{"formula": "diamond cubic Si", "sg": "Fd-3m", "case": "substitutional Sn paired with an interstitial N atom (Sn_{Si}–Nᵢ), charge +1, Cs symmetry, local vibrational mode: the highest of 3", "xc": "r2SCAN", "remark": "the structure may be metastable in r2SCAN", "isotope shift of the harmonic wavenumber (¹⁵N in place of ¹⁴N at the defect's N) [cm-1]": -24.8, "isotope shift of the harmonic wavenumber (³⁰Si in place of ²⁸Si at a Si 1.71 Å from the defect's N) [cm-1]": -3.5}
{"formula": "4H-SiC", "case": "Si-site Ga paired with an interstitial H atom (Ga_{Si}–Hᵢ), 4H polytype, charge 0, C1 symmetry, local vibrational mode: the highest of 3, mainly a stretch of C-H", "xc": "r2SCAN", "remark": "rough, as the stretch pulls hard on its neighbours", "isotope shift of the harmonic wavenumber (D in place of the defect's H) [cm-1]": -795.0, "harmonic H/D wavenumber ratio (D in place of the defect's H)": 1.367, "isotope shift of the harmonic wavenumber (¹³C in place of ¹²C at a C 1.10 Å from the defect's H) [cm-1]": -7.4}
{"formula": "alpha-quartz SiO₂", "sg": "P3₂21", "case": "Si-site C paired with an interstitial Na atom (C_{Si}–Naᵢ), charge 0, C1 symmetry, local vibrational mode: the 2nd highest of 2, in a phonon gap", "xc": "r2SCAN", "remark": "its lab check passed, but had no case like this; may lie within the host's longitudinal optical band", "isotope shift of the harmonic wavenumber (¹³C in place of ¹²C at the defect's C) [cm-1]": -7.4, "isotope shift of the harmonic wavenumber (¹⁸O in place of ¹⁶O at an O 1.39 Å from the defect's C) [cm-1]": -7.9}
{"formula": "baddeleyite-type HfO₂", "case": "Hf-site Si paired with an interstitial H atom (Si_{Hf}–Hᵢ), charge -1, C1 symmetry, local vibrational mode: the 2nd highest of 6, a bend or wag of H across its bond to Si", "xc": "r2SCAN", "isotope shift of the harmonic wavenumber (³⁰Si in place of ²⁸Si at the defect's Si) [cm-1]": -2.7}